First-principles data

## Sn4Hg4Te3Se5 (Cmm2)
r²SCAN+rVV10 results
density ρ: 6.981 g cm⁻³
mean nearest-neighbour (NN) spacing: 2.777 Å
unit-cell parameter a: 8.836 Å
lattice parameter b: 9.109 Å
cell length c: 12.14 Å
average distance from the Hg site to its 8 nearest neighbors: 3.002 Å